{"formula": "C14H19NO5", "sg": "#1", "xc": "r²SCAN+rVV10", "ratio of bulk modulus to shear modulus": 1.96, "speed of sound (longitudinal) [km s⁻¹]": 3.82, "shear-wave speed c_s [km s⁻¹]": 2.11, "average sound velocity [km s⁻¹]": 2.35, "T_D [K]": 339, "minimum lattice thermal conductivity κ_min [W m-1 K-1]": 1.1}
{"formula": "Zr5Ga2Bi", "sg": "I4/mcm", "xc": "DFT (r2SCAN)", "remark": "metallic, and in good metals electrons carry most of the heat", "ratio of bulk modulus to shear modulus": 1.83, "speed of sound (longitudinal) [km s⁻¹]": 5.00, "shear-wave speed c_s [km s⁻¹]": 2.81, "average sound velocity [km s⁻¹]": 3.13, "T_D [K]": 336, "minimum lattice thermal conductivity κ_min [W m-1 K-1]": 0.77}